Computed values

amorphous HfO2 surface with 6.7 nm⁻² OH, modified by OH→F replacement at 3.3 nm⁻², recoil ejection of HfF2 from the surface, E_kick = 13.9 eV away from the surface along its normal, on HfF2 as a whole incl. bridging ligands, single run, 4 Hf-O and 1 F-Hf anchoring bonds, Hf 1.91 Å below the topmost atom, 1.19 nm² cell, 0 K, fragment tracked as kicked atoms with attached ligands, dissociated ones removed / r2SCAN molecular dynamics (remark: may be off, as the trajectory didn't conserve energy well; a learned potential made the glass) / greatest force pulling the departing fragment back: 6.36 eV/Å / rise of the departing fragment at the maximum attractive force: 0.93 Å